According to HSE06, Al2Ga3La3O12 (Ia-3d, No. 230) has a computed least direct gap of 5.02 eV and a computed band gap with spin-orbit coupling of 5.02 eV.
At the r2SCANh level, dipotassium ditungstate (K2W2O7) (P2_1/c, No. 14) shows a computed least direct gap of 4.32 eV, a density of 5.81 g/cm³ and an energy above competing phases of -21 meV/atom.